Calculated properties

1. α-cristobalite SiO2(101) with 4.9 Cl per nm², etch step (*O)SiCl3 + HCl(g) → *OH + SiCl4(g) (HCl breaking the last Si-O back bond; once the site has reacted with 2 HCl), 1.63 nm² cell: r²SCAN+rVV10 highest occupied orbital energy of the initial slab on the absolute vacuum scale -8.27 eV, E_LUMO (slab, before reaction, vs. vacuum) -1.70 eV, μ_⊥(TS) − μ_⊥(initial surface) per cell, positive toward the vacuum -0.55 e Å